Computed values

Calculations on KCsSe (P4/nmm) with SevenNet-0 (machine-learned potential) yield a bulk modulus B of 14 GPa.
Calculations on BiSb₃P₄S₄ (P1) with r²SCAN+D3(BJ) yield a bulk modulus B of 20 GPa.
Calculations on InGaS₂ (R3̄m) with DFT (PBEsol) yield a bulk modulus B of 60 GPa.
With PET-OMat-S (machine-learned potential), we obtain for Pt₆CrY (P4/mmm) a bulk modulus B of 176 GPa.
Calculations on LuCaRbF₆ (P6̄) with PET-MAD-S 1.6 (machine-learned potential) yield a bulk modulus B of 80 GPa.
With r2SCAN meta-GGA, we obtain for YIrF₆ (R3̄) (remark: doubtful: it relaxed to a cell whose proportions differ from the given one's by over 8%) a bulk modulus B of 21 GPa.
With MACE-MPA-0 (machine-learned potential), we obtain for Ni₈RhFe₃ (C2/m) a bulk modulus B of 209 GPa.
Calculations on Ga₂Mn₃Si (Cmmm) with DFT (PBEsol) yield a bulk modulus B of 166 GPa.
Calculations on LaY2In3Se6 (C2/c) with PET-OMat-S (machine-learned potential) yield a bulk modulus B of 35 GPa.
Calculations on CrCo2Zn3 (Cmmm) with PET-OMat-S (machine-learned potential) yield a bulk modulus B of 115 GPa.
Calculations on Ge6SnSSe6 (R3m) with MACE-MPA-0 (machine-learned potential) yield a bulk modulus B of 29 GPa.
Calculations on Ni₆N (P3̄1m) with MACE-MPA-0 (machine-learned potential) yield a bulk modulus B of 211 GPa.
Calculations on NiMnF₆ (R3̄) with r2SCAN meta-GGA yield a bulk modulus B of 40 GPa.
Calculations on TaAu3 (P-6m2) with EAM (force field) yield a bulk modulus B of 147 GPa.
Calculations on TlGdS₂ (R3̄m) with r2SCAN meta-GGA yield a bulk modulus B of 48 GPa.
Calculations on LuAsO₃ (R3m) with DFT (PBEsol) yield a bulk modulus B of 80 GPa.
With PET-MAD-S 1.6 (machine-learned potential), we obtain for NbW₅ (P4/mmm) a bulk modulus B of 211 GPa.
With vdW-DF-cx, we obtain for Zr₃MgAs (Pm3̄m) a bulk modulus B of 91 GPa.
Calculations on InAuNb (P6₃/mmc) with HSE06 hybrid DFT yield a bulk modulus B of 153 GPa.
With EAM (force field), we obtain for AgCu₂ (I4/mmm) a bulk modulus B of 118 GPa.
With HSE06+D3(BJ), we obtain for C5H5Br3GaN (P21/c) a bulk modulus B of 9 GPa.
Calculations on MgCd (R-3m) with DFT-LDA yield a bulk modulus B of 62 GPa.
Calculations on Ca₂SrBaS₈ (P422) with SevenNet-l3i5 (machine-learned potential) yield a bulk modulus B of 42 GPa.
Calculations on Li2CdSnS4 (I-42m) with SevenNet-0 (machine-learned potential) yield a bulk modulus B of 34 GPa.